First-principles data

Q: What does MACE-MPA-0 (machine-learned potential) give for rhombohedral Nb<sub>5</sub>W<sub>3</sub> in R32?
A: The bulk modulus is 204 GPa.

Q: What does DFT (PBEsol) give for rhombohedral CdInBiTe in R3m?
A: The bulk modulus is 38 GPa.

Q: What does PET-OMat-S (machine-learned potential) give for trigonal SrSn<sub>2</sub>Te<sub>3</sub> in P-3m1?
A: The bulk modulus is 36 GPa.

Q: What does SG4 give for orthorhombic Mg<sub>2</sub>CdHgSSe<sub>3</sub> in Amm2?
A: The bulk modulus is 51 GPa.

Q: What does DFT (PBEsol) give for rhombohedral CoNiSn<sub>4</sub> in R-3m?
A: The bulk modulus is 102 GPa.

Q: What does PET-OMat-S (machine-learned potential) give for cubic TaPdCu<sub>4</sub> in F-43m?
A: The bulk modulus is 171 GPa.

Task: estimate the DFT (PBEsol) result for tetragonal ordered Mg<sub>0.8</sub>Hg<sub>0.2</sub>O in I4/m.
Answer: bulk modulus 148 GPa

Q: What does DFT (PBEsol) give for trigonal Co<sub>2</sub>Ga<sub>2</sub>Ge in P-3m1?
A: The bulk modulus is 164 GPa.

Q: What does SevenNet-l3i5 (machine-learned potential) give for tetragonal Ta<sub>2</sub>NbW<sub>5</sub> in P-4m2?
A: The bulk modulus is 280 GPa.

Q: What does DFT-LDA give for tetragonal YScS<sub>2</sub> in P4/mmm?
A: The bulk modulus is 112 GPa.

Q: What does PET-OMat-S (machine-learned potential) give for hexagonal YHfPt<sub>4</sub>Si<sub>2</sub> in P-6m2?
A: The bulk modulus is 160 GPa.

Q: What does MACE-MPA-0 (machine-learned potential) give for trigonal Sc<sub>3</sub>Sb<sub>2</sub>S in P-3m1?
A: The bulk modulus is 67 GPa.